{"compound": "MgAg₂TiS₄", "space_group": "I-4", "system": "arsenic incorporated on the sulfur sublattice, 1 in 16", "method": "SevenNet-0 (machine-learned potential)", "substitutional energy [eV]": 1.65}
{"compound": "BaSrAgSb", "space_group": "F-43m", "system": "bismuth incorporated on the antimony sublattice, 1 in 8", "method": "r²SCAN", "cell length a [Å]": 8.153, "mean dopant–neighbour distance over the 8 closest atoms [Å]": 3.561, "volume change per atom [%]": 0.449}
{"compound": "InGaTe₃ (001) surface", "space_group": "P2₁/c", "system": "5.5 Å film", "method": "r²SCAN", "E_surf [J/m²]": 0.16}
{"compound": "Ti₃Ga (001) surface", "space_group": "Pmmn", "system": "10.2 Å film", "method": "HISS", "work function [eV]": 4.15}
{"compound": "SrMg₅", "space_group": "P4/mmm", "system": "neutral strontium vacancy, 54-atom cell", "method": "r²SCAN", "average outward displacement of the defect's nearest neighbors [Å]": -0.073, "largest displacement of a host atom [Å]": 0.234}
{"compound": "Zr2Ir3PtSi4", "space_group": "C222", "system": "Ti substituting for Zr, 1 in 6", "method": "HSE", "average DOS within approximately ±0.4 eV of the Fermi level [states/eV per atom]": 0.279}
{"compound": "polonium(IV) oxide", "space_group": "Fm-3m", "method": "r²SCAN", "cell length a [Å]": 5.453, "density [g cm⁻³]": 9.873, "mean nearest-neighbour distance [Å]": 2.361, "average nearest-neighbor distance around O (CN = 4) [Å]": 2.361, "measured": "a = 5.687 Å (α, fluorite), density 8.9 g/cm³"}
{"compound": "Pd₃AuBi₂Sb₆ (0001) surface", "space_group": "R-3", "system": "3.7 Å film", "method": "GGA-PBEsol", "calculated energy band gap [eV]": 0.00}